First-principles data

ScAgTe2 (001) in P-42_1m, thickness t = 9.1 Å by mBEEF -> ionization energy 5.7 eV
Sn6SSe5 in C2/m, (010) surface, 12.6 Å film by DFT-PBEsol -> ionization energy 4.5 eV
TlHClBr (010) in Cm, thickness t = 7.5 Å by HISS -> ionization energy 6.9 eV
Ga2SiS (110) in I-42d, thickness t = 7.8 Å by DFT-HSE06 -> ionization energy 5.6 eV
copper(II) tantalate (100) in P-1, thickness t = 10.9 Å by DFT-HSE06 (remark: not the ground state) -> ionization energy 7.3 eV
tin dioxide (001) in Pnma, thickness t = 16.9 Å by DFT-r2SCAN -> ionization energy 8.4 eV [measured: SnO2 (P42/mnm): ionisation energy 7.9 eV]
SrMg5P4 (11-20) in P-3m1, thickness t = 8.4 Å by DFT-PBEsol -> ionization energy 4.3 eV
Cs2AgCuBr6 (100) in I4/mmm, thickness t = 11.1 Å by HISS+SOC -> ionization energy 7.1 eV
Cd2OS (110) in Cmc2_1, thickness t = 10.5 Å by DFT-HSE06 (remark: doubtful: the cells may differ in a second way, such as a distortion that only some of them made, so their differences needn't come from the stated change) -> ionization energy 6.3 eV
CuPbAsO4 (010) in P-1, thickness t = 11.4 Å by DFT-HSE06 -> ionization energy 6.4 eV
SrTiN2 (100) in P4/nmm, thickness t = 17.3 Å by vdW-DF3-opt2 -> ionization energy 3.8 eV
Rb2PdCl3I (110) in Amm2, thickness t = 8.2 Å by WC -> ionization energy 5.2 eV
SnGeTe2 (100) in Fdd2, thickness t = 15.1 Å by DFT-HSE06 -> ionization energy 4.7 eV
PbSeO4 in P21/c, (001) surface, 10.5 Å film by DFT-HSE06 -> ionization energy 8.5 eV
SrMgGe (100) in Pnma, thickness t = 7.8 Å by SCAN -> ionization energy 3.4 eV
barite-type TlO4Cl (001), thickness t = 3.7 Å by DFT (LDA) -> ionization energy 7.3 eV
PtOF2, F-site Cl (2-fold site) in a sheet, 1/16 substitution by N12-SX (remark: doubtful) -> ionization energy 9.7 eV
copper sulfate, 2D slab by DFT-r2SCAN -> ionization energy 7.7 eV
Cs2TlRuF6 in Fm-3m, (110) surface, 9.8 Å film by r2SCAN+D3(BJ)-ATM -> ionization energy 4.0 eV
gallium tantalate (110) in C2/m, thickness t = 7.2 Å by HSE12s -> ionization energy 8.4 eV
antimony oxysulfide (100) in Cmc2_1, thickness t = 5.8 Å by DFT-HSE06 (remark: doubtful: the cells may differ in a second way, such as a distortion that only some of them made, so their differences needn't come from the stated change) -> ionization energy 5.6 eV
InGa4PAs4 (11-20) in R3m, thickness t = 6.0 Å by DFT-PBEsol -> ionization energy 5.1 eV
TeAsCl in P3m1, 2D slab, number of layers: 2 by HSE06+D3(BJ) (remark: doubtful) -> ionization energy 4.1 eV
Hf2TiS2Se4, 2D slab by DFT-r2SCAN -> ionization energy 5.9 eV
Sr2CuO2Br in R-3m, (11-20) surface, 4.0 Å film by DFT-HSE06 -> ionization energy 4.3 eV
Rb2AgRhCl6 (10-10) in P-3m1, thickness t = 12.0 Å by DFT-HSE06 -> ionization energy 6.1 eV
Na3Tl2Br5 (100) in C2/m, thickness t = 6.3 Å by DFT-PBEsol -> ionization energy 6.1 eV
Ga3AlP3Sb (11-20) in R3m, thickness t = 6.0 Å by DFT-r2SCAN -> ionization energy 5.3 eV
Tl2S2Te in Cmc21, (110) surface, 17.8 Å film by DFT-r2SCAN -> ionization energy 4.5 eV
CdSnO3 in P21/m, (010) surface, 6.5 Å film by DFT (LDA) -> ionization energy 6.3 eV
Pt6Ge3Si (010) in Amm2, thickness t = 3.5 Å by HSE03 -> ionization energy 5.1 eV
NaGeP (11-20) in P6_3mc, thickness t = 3.6 Å by HISS -> ionization energy 4.2 eV